First-principles data

crystal; case; functional; remark; core-level C 1s binding-energy shift (relative to C bonded to 3 H and Al in gaseous AlMe2(OiPr)) [eV]
am-SiO2 with a surface OH concentration of 4.1 per nm²; "C atom (in C4H10AlO; bonded to 3 H and Al) of the adsorbed product of the step O-H* + AlMe2(OiPr) → O-AlMe(OiPr)* + CH4, adsorbate coverage of 0.69 per nm²"; PBEsol ΔSCF on r²SCAN+rVV10 geometries; "not checked against measurements; one small patch, and a learned potential made the glass; the surface is metastable, as it has a lower form; the product may have lower forms"; -0.47